Ce2Rh3Be (#166); r²SCAN; electrons per atom (filled shells, Ce 5d): 2.4; band centre from the Fermi level (filled shells, Ce 5d): -2.89 eV; electrons per atom (filled shells, Ce 4f): 1.1; band centre from the Fermi level (filled shells, Ce 4f): -1.04 eV; electrons per atom (filled shells, Rh 4d): 8.2; band centre from the Fermi level (filled shells, Rh 4d): -2.80 eV
FrBiS2 (#166); r2SCAN+rVV10; electrons per atom (filled shells, Bi 6s): 2.0; band centre from the valence band top (filled shells, Bi 6s): -9.53 eV; electrons per atom (filled shells, Bi 6p): 2.1; electrons per atom (filled shells, S 3p): 4.9; band centre from the valence band top (filled shells, S 3p): -1.63 eV
Cu6Au5In (#65); r²SCAN; electrons per atom (filled shells, In 5p): 2.7; band centre from the Fermi level (filled shells, In 5p): -4.10 eV
Ca3Zn8In3 (Immm); r²SCAN; electrons per atom (filled shells, Zn 3d): 10; band centre from the Fermi level (filled shells, Zn 3d): -7.52 eV; electrons per atom (filled shells, In 5s): 1.4; band centre from the Fermi level (filled shells, In 5s): -5.67 eV; electrons per atom (filled shells, In 5p): 3.0; band centre from the Fermi level (filled shells, In 5p): -2.88 eV
Th2Re2Si2C (#12); r²SCAN; electrons per atom (filled shells, Th 6d): 2.8; band centre from the Fermi level (filled shells, Th 6d): -2.83 eV; electrons per atom (filled shells, Th 5f): 0.5; band centre from the Fermi level (filled shells, Th 5f): -2.09 eV; electrons per atom (filled shells, Re 5d): 6.0; band centre from the Fermi level (filled shells, Re 5d): -2.93 eV
CoNi7 (Fm-3m); r²SCAN; electrons per atom (filled shells, Co 3d): 7.7; band centre from the Fermi level (filled shells, Co 3d): -2.81 eV; electrons per atom (filled shells, Ni 3d): 8.8; band centre from the Fermi level (filled shells, Ni 3d): -2.45 eV
Hf2WRu5B2 (P4/mbm); r²SCAN; electrons per atom (filled shells, B 2p): 2.5; band centre from the Fermi level (filled shells, B 2p): -4.55 eV
La2Y3Co (#2); r²SCAN; electrons per atom (filled shells, La 5d): 2.4; band centre from the Fermi level (filled shells, La 5d): -1.01 eV; electrons per atom (filled shells, La 4f): 0.1; band centre from the Fermi level (filled shells, La 4f): -0.75 eV; electrons per atom (filled shells, Y 4d): 2.0; band centre from the Fermi level (filled shells, Y 4d): -1.21 eV
β-magnesium arsenide; r²SCAN; electrons per atom (filled shells, As 4s): 1.8; band centre from the valence band top (filled shells, As 4s): -10.58 eV; electrons per atom (filled shells, As 4p): 5.0; band centre from the valence band top (filled shells, As 4p): -2.43 eV
C11H10N2O5S (#2); r2SCAN+rVV10; electrons per atom (filled shells, C 2p): 2.7; band centre from the valence band top (filled shells, C 2p): -4.79 eV; electrons per atom (filled shells, H 1s): 0.7; band centre from the valence band top (filled shells, H 1s): -5.30 eV; electrons per atom (filled shells, O 2p): 4.5; band centre from the valence band top (filled shells, O 2p): -4.10 eV
ZnIn6Sn (#12); r²SCAN; electrons per atom (filled shells, Zn 3d): 10; band centre from the Fermi level (filled shells, Zn 3d): -7.47 eV; electrons per atom (filled shells, In 5s): 1.3; band centre from the Fermi level (filled shells, In 5s): -4.72 eV; electrons per atom (filled shells, In 5p): 1.8; band centre from the Fermi level (filled shells, In 5p): -3.67 eV
K3RuO5 (#152); r²SCAN; electrons per atom (filled shells, K 3p): 5.9; band centre from the valence band top (filled shells, K 3p): -12.77 eV; electrons per atom (filled shells, Ru 4d): 5.2; band centre from the valence band top (filled shells, Ru 4d): -6.02 eV; electrons per atom (filled shells, O 2p): 4.8; band centre from the valence band top (filled shells, O 2p): -2.90 eV
C9H9N5O (#2); r2SCAN+rVV10; electrons per atom (filled shells, N 2p): 3.5; band centre from the valence band top (filled shells, N 2p): -5.60 eV
CaNi2Si (#194); r²SCAN; electrons per atom (filled shells, Ni 3d): 9.0; band centre from the Fermi level (filled shells, Ni 3d): -2.02 eV; electrons per atom (filled shells, Si 3p): 3.5; band centre from the Fermi level (filled shells, Si 3p): -3.58 eV
Y6AsP2Te3 (#12); r2SCAN+rVV10; electrons per atom (filled shells, Y 4d): 2.1; electrons per atom (filled shells, As 4s): 1.5; band centre from the Fermi level (filled shells, As 4s): -11.40 eV; electrons per atom (filled shells, As 4p): 3.9; band centre from the Fermi level (filled shells, As 4p): -3.26 eV; electrons per atom (filled shells, P 3p): 4.0
U2RuGa8 (#123); r²SCAN; electrons per atom (filled shells, Ga 4s): 1.0; band centre from the Fermi level (filled shells, Ga 4s): -6.14 eV; electrons per atom (filled shells, Ga 4p): 1.8; band centre from the Fermi level (filled shells, Ga 4p): -3.08 eV
SrLa2Ru (#166); r²SCAN; electrons per atom (filled shells, La 5d): 2.1; band centre from the Fermi level (filled shells, La 5d): -1.59 eV; electrons per atom (filled shells, La 4f): 0.2; band centre from the Fermi level (filled shells, La 4f): -1.58 eV; electrons per atom (filled shells, Ru 4d): 7.5; band centre from the Fermi level (filled shells, Ru 4d): -1.81 eV
PdTiSe2 (#12); r2SCAN+rVV10; electrons per atom (filled shells, Pd 4d): 9.3; band centre from the valence band top (filled shells, Pd 4d): -2.22 eV; electrons per atom (filled shells, Ti 3d): 2.8; band centre from the valence band top (filled shells, Ti 3d): -2.33 eV; electrons per atom (filled shells, Se 4p): 4.5; band centre from the valence band top (filled shells, Se 4p): -3.30 eV
La2YPd2AgIn3 (#38); r²SCAN; electrons per atom (filled shells, Pd 4d): 9.2; band centre from the Fermi level (filled shells, Pd 4d): -3.21 eV; electrons per atom (filled shells, Ag 4d): 9.7; band centre from the Fermi level (filled shells, Ag 4d): -5.44 eV; electrons per atom (filled shells, In 5s): 1.2; band centre from the Fermi level (filled shells, In 5s): -5.56 eV
Cs2K3TlI6 (#12); r2SCAN+rVV10; electrons per atom (filled shells, Cs 5p): 6.0; band centre from the valence band top (filled shells, Cs 5p): -7.20 eV; electrons per atom (filled shells, K 3p): 6.0; band centre from the valence band top (filled shells, K 3p): -12.59 eV; electrons per atom (filled shells, Tl 6s): 2.0; band centre from the valence band top (filled shells, Tl 6s): -3.72 eV
NbMn4Fe (#216); r²SCAN; electrons per atom (filled shells, Nb 4d): 4.5; band centre from the Fermi level (filled shells, Nb 4d): -2.23 eV; electrons per atom (filled shells, Mn 3d): 5.8; band centre from the Fermi level (filled shells, Mn 3d): -2.33 eV; electrons per atom (filled shells, Fe 3d): 6.5; band centre from the Fermi level (filled shells, Fe 3d): -3.25 eV
C15H11Cl2NO2 (#2); r2SCAN+rVV10; electrons per atom (filled shells, N 2p): 3.7; band centre from the valence band top (filled shells, N 2p): -6.10 eV; electrons per atom (filled shells, Cl 3p): 5.1; band centre from the valence band top (filled shells, Cl 3p): -3.14 eV
MgNiIrIn (#216); r²SCAN; electrons per atom (filled shells, In 5p): 2.7; band centre from the Fermi level (filled shells, In 5p): -3.86 eV
La4Bi2O9 (P1); r²SCAN; electrons per atom (filled shells, La 5d): 1.2; band centre from the valence band top (filled shells, La 5d): -2.31 eV; electrons per atom (filled shells, La 4f): 0.2; band centre from the valence band top (filled shells, La 4f): -1.47 eV; electrons per atom (filled shells, Bi 6s): 1.7; band centre from the valence band top (filled shells, Bi 6s): -8.29 eV